First-principles data

Na2H6PtO6 [P-3, No. 147], ultrathin sheet, 1 ML by vdW-DF-cx => E_form -1.1 eV atom⁻¹
Cd4Zn4S5Te3 [P3m1] by r²SCAN => lattice parameter along the a axis 4.168 Å, lattice constant c 27.42 Å
Ca8PN4 [F-43m, No. 216] by vdW-DF-C09 (remark: doubtful: it includes the strain energy of another functional's geometry) => E_form -1.1 eV atom⁻¹
RhAl3 [P6_3/mmc, No. 194], (11-20) facet, film 4.3 angstroms in thickness by HISS (remark: doubtful) => DOS within ~0.2 eV of E_F 0.238 states/eV per atom
MnAu3 [I4/mmm, No. 139] by GGA-PBEsol => softest optical mode frequency at q = 0 (negative if unstable) 80.40 cm-1
TiTaO4 [P2/c, No. 13] by r2SCAN+D3(BJ)-ATM => DOS within ~0.4 eV of E_F 0.279 states/eV per atom, DOS spin polarization near E_F 93.99 %, largest local spin magnetic moment μ_spin 0.710 μ_B
HfTi5NbN7 [Imm2] by PET-OMAD-S (machine-learned potential) => bulk modulus B_0 266 GPa
FePtCu [Imm2, No. 44] by HSE => DOS within ~0.2 eV of E_F 0.336 states/eV per atom, DOS spin polarization near E_F -37.28 %, largest local spin magnetic moment μ_spin 3.492 μ_B
ZrVMo2N4 [P2/m, No. 10] by r²SCAN => lattice parameter along the a axis 4.972 Å, lattice constant b 2.902 Å, lattice constant c 5.644 Å, crystallographic density D_x 7.955 g/cm³, mean distance to the closest neighbouring atom 2.134 Å, mean Zr–neighbor distance (6 nearest neighbors) 2.268 Å
Y4BiTe3 [I4/mmm, No. 139] by HSE => DOS within ~0.2 eV of E_F 0.448 states/eV per atom
Y3MnAl3Ge2 [P-62m] by WC => DOS within ~0.4 eV of E_F 0.508 states/eV per atom, DOS spin polarization near E_F -48.36 %, largest local spin magnetic moment μ_spin 1.822 μ_B, MAE (positive for easy axis) -0.029 meV per atom, magnetocrystalline anisotropy constant K (K > 0 for an easy axis) -0.245 MJ/m³, orbital part of the moment on the most strongly magnetic element 0.043 μ_B
YPd2Si2 [I4/mmm], (100) surface, 10.2 Å film by r²SCAN => γ_surf 1.7 J/m^2
K5H3F2 [C2/m, No. 12] by GGA-PBEsol => bulk modulus B_0 21 GPa
Rb3NbS2Te2 [Fmm2] by HSE => E_form -1.1 eV atom⁻¹
HgZn4Se2Te3 [R3m], (11-20) surface, 8.5 Å film by GGA-PBEsol => electron affinity 3.9 eV
Ba3Ga2 [C2/c, No. 15], (110) facet, film 6.1 angstroms in thickness by r²SCAN => mean distance to the closest neighbouring atom 3.081 Å, z_max − z_min of the slab's atomic positions 4.615 Å, shortest interatomic distance d_min 2.618 Å
MgAgF4 [P2_1/c, No. 14] by GGA-PBEsol => DOS within ~0.4 eV of E_F 0.402 states/eV per atom
Mg2Ir5GaB2 [P4/mbm, No. 127], aluminum-on-gallium substitution (Al_{Ga}), on 1 of 4 sublattice sites by HSE (remark: doubtful) => DOS within ~0.4 eV of E_F 0.201 states/eV per atom
Mo6Ag [Fmmm], (001) surface, 15.8 Å film by r2SCAN+SOC (remark: doubtful: it includes the strain energy of another functional's geometry) => γ_surf 3.2 J/m^2
LaLuO2Te [I4mm, No. 107] by r²SCAN => bulk modulus B_0 80 GPa
NdBr3 [Cmcm, No. 63], ultrathin sheet, 1 ML by HSE03 => ionization energy 7.5 eV
Cd4Se3Te [R3m], (11-20) surface, 10.9 Å film by r²SCAN => theoretical minimum direct band gap 1.550 eV
Ti10Sn7 [P-31m, No. 162], (11-20) facet, film 8.1 angstroms in thickness by r²SCAN => γ_surf 1.6 J/m^2
La3Sn4Bi [I4/mcm, No. 140], magnesium-on-tin substitution (Mg_{Sn}), on 1 of 16 sublattice sites by r²SCAN => substitution energy E_sub 0.2 eV